Computed values

| Crystal | Space group | Case | Method | Remark | Result |
|---|---|---|---|---|---|
| Al3Zr (zirconium trialuminide) | I4/mmm | D0_23 structure, 0.2 at.% excess Zr | PBEsol + dilute-defect thermodynamics | the same calculation in r2SCAN missed its lab check on diffusion in compounds; may not be converged with the cell's size | effective activation energy at 300 °C of diffusion by the Zr antisite-vacancy pair, formation plus migration (along c) 3.34 eV |
| Zr4Al3 | P6/mmm | Al-rich by 0.2 at.% | r2SCAN + dilute-defect thermodynamics | this method missed its lab check on diffusion in compounds; a lower path may exist; uses lower magnetic states in which it wasn't relaxed | effective activation energy at 300 °C of diffusion by the Zr antisite-vacancy pair, formation plus migration (along c) 11.27 eV; effective activation energy at 300 °C of diffusion by the divacancy, formation plus migration (along c) 6.76 eV |